Calculated properties

- BaAl2HfO6 (space group P4/mmm): SevenNet-l3i5 (machine-learned potential) lowest optical-branch frequency at the BZ center (negative for an imaginary mode) -202.9 cm-1
- half-Heusler MgNiBi, at a pressure of 3 GPa: PBE D(E) averaged from about 0.2 eV below to about 0.2 eV above EF 0.481 states/eV per atom, ⟨vF⟩ 6.766 10⁵ m/s